First-principles data

r2SCAN predicts that a Zn atom (neighbours O at 1.91, 1.97, 1.98, 2.16 and 2.47 Å; nearest metal In at 2.99 Å) in InGaZnO$_{4}$ (amorphous, quench rate = 270 K/ps) (quenched structure 1, no defects) (remark: not checked against measurements; a learned potential made the glass) has an initial-state Zn 1s binding-energy shift (relative to its element's mean in the defect-free film) of 0.27 eV.